| crystal | space group | case | functional | remark | result | expt. |
|---|---|---|---|---|---|---|
| TiTcNiAl | F4̄3m | - | DFT (PBEsol) | - | average volume per atom 13.2 A^3/atom | - |
| NbNi₂ | Immm | - | DFT (PBEsol) | - | formation enthalpy -0.26 eV/atom | - |
| ordered ZnSe₀.₅S₀.₅ | P3m1 | superlattice with 4/4 periodicity | DFT (r2SCAN) | - | calculated band gap 1.94 eV | - |
| TiTaMo₄ | F4̄3m | - | TM | - | calculated band gap 0.00 eV | - |
| Sr₃Zn | P4/mmm | - | DFT (r2SCAN) | - | electronic density of states near the Fermi level (within about 0.4 eV) 0.957 states/eV per atom | - |
| CrMoGe₂O₄ | R3̄m | superlattice with 1/1 periodicity | BEEF-vdW | doubtful: it includes the strain energy of another functional's geometry | formation enthalpy -1.33 eV/atom | - |
| LaWN₂ | P4/mmm | - | DFT (PBEsol) | - | electronic density of states near the Fermi level (within about 0.4 eV) 0.333 states/eV per atom; G_H 129.1 GPa; Hill-averaged Young's modulus 319.8 GPa; elastic constant C11 605.9 GPa; elastic constant C12 154.5 GPa; elastic constant C13 94.25 GPa | - |
| PbSiGe6C2 | Imm2 | 1 + 1 superlattice | r2SCAN-L | doubtful | electronic density of states near the Fermi level (within about 0.4 eV) 0.246 states/eV per atom | - |
| ScNi₄Au | F4̄3m | - | mBEEF | doubtful: it includes the strain energy of another functional's geometry | formation enthalpy -0.42 eV/atom | - |
| TiVN₂ | R3̄m | superlattice with 1/1 periodicity | DFT (PBEsol) | - | electronic density of states near the Fermi level (within about 0.4 eV) 0.567 states/eV per atom | - |
| BaSrFeRuO₆ | R3̄m | superlattice with 2/2 periodicity | DFT-LDA | - | total magnetic moment per atom 0.60 μ_B/atom | - |
| CsLuTe₂ | R3̄m | - | hybrid DFT (HSE06) | - | average volume per atom 38.5 A^3/atom | - |
| ZrNbMo₂Ge₂ | Pmn2₁ | - | PET-MAD-S 1.6 (machine-learned potential) | - | average volume per atom 16.8 A^3/atom | - |
| germanium diselenide (GeSe₂) | I4̄2d | - | PET-MAD-S 1.6 (machine-learned potential) | - | G_H 14.30 GPa; Hill-averaged Young's modulus 35.05 GPa; elastic constant C11 37.60 GPa; elastic constant C12 2.66 GPa; elastic constant C13 20.58 GPa; elastic constant C33 38.90 GPa | GeSe2 (amorphous): shear modulus = 10 GPa, Young's modulus = 27.5 GPa |
| Ni₄CuAu | P3̄m1 | superlattice with 1/1 periodicity | SevenNet-l3i5 (machine-learned potential) | - | average volume per atom 12.5 A^3/atom | - |
| Co₂NiAl | Fm3̄m | - | DFT (PBEsol) | - | volumetric mass density 7.764 g/cm³; mean NN distance 2.418 Å; a 5.584 Å; mean Co–neighbor distance (8 nearest neighbors) 2.418 Å | - |
| 1T-chromium ditelluride | - | - | r2SCAN+rVV10 | - | calculated band gap 0.00 eV | - |
| Li3AgH4Se2S2 | P1 | 1 + 1 superlattice | PET-OMat-S (machine-learned potential) | - | formation enthalpy -0.57 eV/atom | - |
| LuNbCo4 | F-43m | - | DFT (PBEsol) | - | average volume per atom 12.9 A^3/atom | - |
| TaSeS | R3̄m | superlattice with 4/4 periodicity | r2SCAN+D3(BJ) | - | average volume per atom 20.9 A^3/atom | - |
| Hf₄Fe₃Ir | P4/mmm | - | BEEF-vdW | - | total magnetic moment per atom 0.10 μ_B/atom | - |
| KInO₂ | P6₃/mmc | - | RPA@r2SCAN | - | formation enthalpy -1.85 eV/atom | - |
| chalcopyrite CuBSe₂ | - | - | hybrid DFT (HSE06) | - | average volume per atom 17.0 A^3/atom | - |
| K2BrCl | P4/nmm | 2 + 2 superlattice | DFT-LDA | - | calculated band gap 4.27 eV | - |
| Ti₂Cr | I4/mmm | - | DFT (r2SCAN) | - | a 3.073 Å; lattice parameter c 9.608 Å; volumetric mass density 5.409 g/cm³; mean NN distance 2.587 Å; mean Cr–neighbor distance (8 nearest neighbors) 2.587 Å | - |
| Mn₂Ir₅Rh₅ | Pmmm | superlattice with 1/1 periodicity | WC | - | electronic density of states near the Fermi level (within about 0.4 eV) 1.034 states/eV per atom; spin polarization near the Fermi level 22.62 %; maximum spin magnetic moment on a single atom 2.624 μ_B | - |
| MnPtSe4 | C2/m | - | HSE03 | - | maximum spin magnetic moment on a single atom 3.809 μ_B | - |
| Cu₂PdAuSn₂ | I4mm | superlattice with 1/1 periodicity | MACE-MPA-0 (machine-learned potential) | - | average volume per atom 18.1 A^3/atom | - |
| Sc₂SeSF₂ | P2₁/m | superlattice with 2/2 periodicity | HISS+SOC | - | m_e* 0.43 mₑ | - |
| Ca2Ni3CuSi2 | P3m1 | - | SevenNet-0 (machine-learned potential) | - | incompressibility 64 GPa | - |
| OsAl₂ | Pnma | - | hybrid DFT (HSE06) | - | average volume per atom 13.9 A^3/atom | - |
| Gd₂SbO₂ | I4/mmm | - | DFT (PBEsol) | - | formation enthalpy -2.75 eV/atom | - |